First-principles data

SevenNet-l3i5 (machine-learned potential) predicts that the (001) surface of ZrNiSi2 [Cmcm] (5.7 Å film) has a surface energy of 1.3 J/m².
GGA-PBEsol predicts that the (101) surface plane of WNb4Si3 [#140] (d_slab = 6.7 Å) has a surface energy of 2.6 J/m².
HSE predicts that the (11-20) surface plane of potassium lanthanum sulfide (KLaS2) [#166] (d_slab = 8.5 Å) has a surface energy of 0.7 J/m².
r²SCAN predicts that the (110) surface plane of AlNiLaMg [#36] (d_slab = 7.9 Å) has a surface energy of 1.3 J/m².
HSE gives the (111) surface plane of PdFr2Br6 [#225] (d_slab = 18.6 Å) a surface energy of 0.1 J/m².
r2SCAN+rVV10 gives the (001) surface plane of Co2Sc5 [#15] (d_slab = 12.6 Å) (remark: doubtful: it includes the strain energy of another functional's geometry) a surface energy of 1.6 J/m².
LDA predicts that the (11-20) surface plane of HgGeS [#156] (d_slab = 10.7 Å) (remark: doubtful: it includes the strain energy of another functional's geometry) has a surface energy of 0.3 J/m².
SG4 predicts that the (001) surface plane of Y2GeSb [#63] (d_slab = 4.1 Å) (remark: doubtful: it includes the strain energy of another functional's geometry) has a surface energy of 1.1 J/m².
r²SCAN gives the (100) surface of MnCoGa [I4mm] (7.4 Å film) a surface energy of 2.0 J/m².
LDA gives the (100) surface plane of Al2Ga4AsSb5 [#5] (d_slab = 19.2 Å) (remark: doubtful: it includes the strain energy of another functional's geometry) a surface energy of 0.7 J/m².
optB88-vdW gives the (100) surface plane of NbTl2CsTe4 [#121] (d_slab = 20.5 Å) (remark: doubtful: it includes the strain energy of another functional's geometry) a surface energy of 0.3 J/m².
HSE12s gives the (110) surface plane of MnCrV4 [#123] (d_slab = 4.1 Å) (remark: doubtful: it includes the strain energy of another functional's geometry) a surface energy of 3.4 J/m².
SCAN predicts that the (110) surface plane of AuRbC2 [#123] (d_slab = 15.8 Å) (remark: doubtful: it includes the strain energy of another functional's geometry) has a surface energy of 0.2 J/m².
PET-OMat-S (machine-learned potential) predicts that the (110) surface plane of Ta2NbV2C5 [#139] (d_slab = 6.5 Å) has a surface energy of 1.1 J/m².
SG4 predicts that the (101) surface of YHfCu4 [P4/mmm] (9.3 Å film) (remark: doubtful: it includes the strain energy of another functional's geometry) has a surface energy of 1.9 J/m².
r²SCAN gives the (110) surface plane of half-Heusler SnCoTa [#216] (d_slab = 6.2 Å) a surface energy of 2.4 J/m².
r²SCAN predicts that the (110) surface plane of ZnCoRhTi [#216] (d_slab = 6.2 Å) has a surface energy of 2.3 J/m².
r2SCAN+SOC gives the (101) surface plane of AlRu2Sc3 [#123] (d_slab = 6.1 Å) a surface energy of 2.0 J/m².
LDA predicts that the (010) surface plane of WV2TiN2 [#44] (d_slab = 8.4 Å) (remark: doubtful: it includes the strain energy of another functional's geometry) has a surface energy of 2.4 J/m².
HISS predicts that the (010) surface plane of Al2Ga3NP4 [#8] (d_slab = 7.5 Å) (remark: doubtful: it includes the strain energy of another functional's geometry) has a surface energy of 0.9 J/m².
r²SCAN gives the (100) surface plane of Cu13Au2 [#2] (d_slab = 10.7 Å) a surface energy of 1.7 J/m².
PET-MAD-S 1.6 (machine-learned potential) predicts that the (010) surface plane of Au2TlRbI4 [#23] (d_slab = 8.5 Å) has a surface energy of 0.1 J/m².
r²SCAN predicts that the (010) surface plane of Ni2Pt3Co [#65] (d_slab = 11.4 Å) (remark: doubtful: it includes the strain energy of another functional's geometry) has a surface energy of 2.2 J/m².
BEEF-vdW gives the (100) surface plane of Zn2Pt2Ba [#139] (d_slab = 10.8 Å) (remark: doubtful: it includes the strain energy of another functional's geometry) a surface energy of 0.9 J/m².